Calculated properties

According to HSEsol, PbHg3Cd8S12 (space group P1) has a magnetic moment of 0.0 μB/atom.

According to r²SCAN, K3V5O14 (space group P31m) has an E_f of -2.6 eV atom⁻¹.

According to r2SCAN+rVV10, PbGe(BO3)2 (space group R-3) has a computed electronic band gap of 4.5 eV.

At the r²SCAN level, the (100) surface of CaSn (space group Cmcm) (remark: on (100), next to Ca) shows a dissociation barrier of adsorbed NH3 (r2SCAN) of 0.78 eV, a r²SCAN transition state energy for dissociative chemisorption of NH3 of -0.14 eV and a r2SCAN final-state (FS) energy of NH3 split into neighbouring adsorbates of -2.64 eV.